Computed values

crystal & system & functional & remark & ¹¹⁵In quadrupole coupling C_Q (eQV_zz/h) [MHz] \\
\hline
a-InGaZnO4 at a low density of 5.24 g/cm³ & In atom (bonded to 5 O; to 6 O without the defect; 2.06 Å from the defect) at an O vacancy holding one H (charge -1; as H on metal; the missing O was bonded to 2 In and 2 Zn; nearest metals In at 1.7 Å, Zn at 1.8 Å, In at 2.1 Å, Zn at 2.3 Å and Ga at 3.4 Å) & LAK on r2SCAN geometries & such values missed their lab check, which had only other elements; a learned potential made the glass; it may ionize in a larger cell; metals trap two of the electrons, and in HSE06 such forms are almost never as stable as charge +1 & -216 \\